Calculated properties

Compound & Symmetry & System & Method & Separation of the nickel–aluminum neighbours most extended by the load at 10% applied compressive strain [Å] \\
\hline
NiAl & Pm$\bar{3}$m & under uniaxial compression along [111], all other stress components relaxed & r2SCAN & 2.496 \\